When BaRh2Sn [R-3m, rhombohedral] is calculated with r2SCAN+rVV10, the E_form is -0.48 eV atom⁻¹. When ordered BaAl0.5In1.5O4 [P3, trigonal] is calculated with PBEsol+D3(BJ), the effective mass of electrons is 0.30 m₀. We ran DFT (LDA) on AsTeCl [P63mc] and found that its effective mass of electrons is 0.17 m₀. We ran SOGGA on CdNaP [F-43m, cubic] (remark: without LO-TO splitting) and found that its highest Γ-point phonon frequency is 262 cm-1. We ran DFT-r2SCAN on Ge4Si2V3 [C2, monoclinic] and found that its atomic volume is 13.8 Å³/atom. When La4Ti2MgZnN2 [I4/mmm] is calculated with MACE-MPA-0 (machine-learned potential), the elastic constant C44 is 45.97 GPa, the Poisson's ratio from the Hill-averaged bulk and shear moduli is 0.265, the polycrystalline P-wave velocity is 4.662 km s⁻¹, the speed of sound (shear waves, polycrystal) is 2.638 km s⁻¹ and the elastic Debye temperature θ_D is 308.0 K. We ran DFT (LDA) on HfPdZr2 [P4/mmm, tetragonal] and found that its N(E) within ~0.2 eV of E_F is 0.783 states/eV per atom. When AlGaSSe2 [Cc, monoclinic] (-3% equibiaxial strain in (001)) is calculated with DFT-HSE06, the lattice parameter a is 6.425 Å, the unit-cell edge length b is 11.34 Å, the lattice constant c is 6.702 Å, the crystallographic density D_x is 4.101 g/cm3, the mean nearest-neighbour (NN) spacing is 2.276 Å and the shortest Al–neighbor distance in the first coordination shell is 2.181 Å. We ran vdW-DF-cx on Br3OW [C2/m, monoclinic] (-1% [100] uniaxial strain) and found that its atomic volume is 24.3 Å³/atom. We ran TM on Fe6Ge2SiSn3 [Immm, orthorhombic] (remark: doubtful: it includes the strain energy of another functional's geometry) and found that its E_form is 0.03 eV atom⁻¹. We ran SOGGA on ordered InAs0.8Sb0.2 [I-4m2, tetragonal] and found that its K_0 is 54 GPa. We ran vdW-DF3-opt1 on As2CsMg4P [P4/mmm, tetragonal] (under an applied pressure of 1.5 GPa) and found that its min. optical phonon freq. at Γ (imag. as negative) is 57.12 cm-1.